{"compound": "D019 Ti3In", "space_group": "P63/mmc", "system": "(0001) surface", "method": "r2SCAN", "electron work function [eV]": 4.28}
{"compound": "Pt2FeTi (213)", "space_group": "I4/mmm", "method": "r2SCAN", "electron work function [eV]": 4.23}
{"compound": "Fe3Zr2Si (10-11)", "space_group": "P6_3/mmc", "method": "r2SCAN", "electron work function [eV]": 3.43}
{"compound": "C14 Laves phase ScTc2", "space_group": "P63/mmc", "system": "(11-22) surface", "method": "r2SCAN", "electron work function [eV]": 3.87}